## ZrFeSi [Pnma, #62]
DFT (r2SCAN) results
bulk modulus B: 152 GPa

## Mn2Al5 [P63/mmc]
DFT (r2SCAN) results
bulk modulus B: 103 GPa

## AlRe₄O₁₂ [P2₁/c, #14]
DFT (r2SCAN) results
bulk modulus B: 170 GPa

## Nb₁₂VO₁₂ [Im3̄m, #229]
DFT (r2SCAN) results
bulk modulus B: 236 GPa

## ScTiCo₆ [Fm3̄m, #225]
DFT (r2SCAN) results
bulk modulus B: 167 GPa

## Sr₂Ti₂RuN₅ [Immm, #71]
DFT (r2SCAN) results
bulk modulus B: 165 GPa

## Mn12RuSn3 [Im-3m]
DFT (r2SCAN) results
bulk modulus B: 84 GPa

## SrLaFe2HO5 [P4/mmm]
r2SCAN+U results
bulk modulus B: 153 GPa

## Gd2HfO5 [Cmcm]
DFT (r2SCAN) results
bulk modulus B: 148 GPa

## WMoO3 [R-3]
r2SCAN+U results
bulk modulus B: 184 GPa

## Fe3CoN [P4/mmm]
DFT (r2SCAN) results
bulk modulus B: 199 GPa

## Mg₂Hf₃Ta₂N₈H₂ [R3̄m, #166]
DFT (r2SCAN) results
bulk modulus B: 129 GPa

## NbCr₂P₂ [P3̄, #147]
DFT (r2SCAN) results
bulk modulus B: 58 GPa

## MnInF₃ [Pm3̄m, #221]
r2SCAN+U results
bulk modulus B: 74 GPa

## VSI [P2₁/m, #11]
r2SCAN+rVV10 results
bulk modulus B: 29 GPa

## LiMn₂In [F4̄3m, #216]
DFT (r2SCAN) results
bulk modulus B: 60 GPa